Calculated properties

When holes in ZnS (space group P6_3mc) is calculated with r2SCAN + SOC, the Seebeck coefficient at 300 K and a carrier concentration of 1e+18 cm⁻³ is 562 uV/K and the Seebeck coefficient at 300 K and a carrier concentration of 1e+20 cm⁻³ is 192 uV/K.